Simulation summary

Task: estimate the LDA result for the tetragonal Ni<sub>3</sub>CuAl<sub>2</sub> (110) surface in No. 123 (4.1 Å thick film).
Answer: work function 4.93 eV

Q: What does rVV10 give for a sheet of TiSe2 in R-3m (2 layers) (remark: doubtful)?
A: The work function is 5.46 eV.

Q: What does optB88-vdW give for the (110) surface of Y2PdGe in P21/m (10.0 Å film)?
A: The work function is 4.35 eV.

Task: estimate the HLE17 result for the tetragonal TaAu<sub>5</sub> (110) surface in No. 123 (8.2 Å thick film).
Answer: work function 5.22 eV

Task: estimate the r2SCAN+SOC result for the tetragonal ZrCu<sub>2</sub>Si<sub>2</sub> (100) surface in No. 139 (7.4 Å thick film).
Answer: work function 4.67 eV

Q: What does HSE06 give for the monoclinic La<sub>2</sub>AlSi (100) surface in No. 11 (11.7 Å thick film)?
A: The work function is 3.53 eV.

Q: What does rev-vdW-DF2 give for the tetragonal MgHf<sub>2</sub>Zr (110) surface in No. 99 (6.6 Å thick film)?
A: The work function is 3.86 eV.

Q: What does SCAN+rVV10 give for a (010) film of LaNi<sub>2</sub>Zn<sub>5</sub> (roughly 7 angstroms thick, using the ordered phase's crystallographic axes, outermost zinc atoms replaced by cadmium)?
A: The work function is 3.86 eV.

Task: estimate the r2SCAN-L result for the tetragonal HfFeGe (001) surface in No. 129 (12.4 Å thick film).
Answer: work function 3.49 eV

Q: What does r2SCAN give for the (100) surface of TlSe-type InGaSe2 in I4/mcm (12.2 Å film)?
A: The work function is 5.19 eV.

Q: What does r2SCAN give for a (110) film of ScZr<sub>4</sub>N<sub>5</sub> (~10 Å thick ({210} of the parent cubic lattice), outermost N replaced by C)?
A: The work function is 3.00 eV.

Task: estimate the N12 result for the rhombohedral Ta<sub>3</sub>Mo<sub>4</sub> (10-11) surface in No. 166 (11.4 Å thick film).
Answer: work function 3.54 eV